First-principles data

r²SCAN+rVV10 run on clean (001)-oriented monoclinic HfO2 surface, surface O atom (bonded to 2 Hf, and to Ta of the adsorbate; 0.2 Å above the adsorbate-free surface's top heavy atom; one of 2 alike) beside reacted TaCl5 (split into Cl4Ta (on Hf and O) and Cl (on Hf)), coverage 0.95 per nm² (remark: the surface is metastable, as it has a lower form; other products may be lower) finished: length of the shortest oxygen–hafnium bond = 2.13 Å, maximum O–Hf bond length = 2.15 Å, O(surface)-Ta(adsorbate) bond distance = 2.03 Å